DFT results

amorphous InGaZnO4, Ga atom (bonded to 4 O; 2.48 Å from the defect) at an O vacancy holding two H (charge +2; as one H on metal and a hydroxyl; the missing O was bonded to 1 In, 1 Ga and 1 Zn; nearest metals Zn at 1.9 Å, Ga at 2.0 Å, In at 2.5 Å, Ga at 2.7 Å and Ga at 3.1 Å) | HSE06 on r2SCAN geometries (remark: such values missed their lab check; a learned potential made the glass) | quadrupole interaction constant C_Q of the ⁷¹Ga nucleus: 28.5 MHz